First-principles data

With MS1, we obtain for a freestanding sheet of SiTe (C2) (3 layers thick) a calculated minimum direct energy gap of 0.973 eV.

Calculations on substitutional Te on the Zn site (Te_{Zn}) in wurtzite-derived ZnSiN2 (1 out of 8) with PBEsol yield a calculated largest Eg near the Fermi energy of 1.154 eV and a calculated highest occupied to lowest unoccupied eigenvalue gap of 1.154 eV.

Calculations on the neutral S vacancy (V_{S}) (next to 1 Mg and 3 Y) in Mg2Y3CrS8 (R-3m) (28 atoms per supercell) with HSE06 yield a calculated largest Eg near the Fermi energy of 1.158 eV, a total spin magnetic moment of the cell of 6 μB and a largest single-site spin moment (m_max) of 3.068 μB.

Calculations on substitutional Sb on the Se site (Sb_{Se}) (next to 4 Zn) in ordered Cd0.25Zn0.75Se (P-4m2) (1 out of 16) with r²SCAN yield an energy of substitution of 2.55 eV.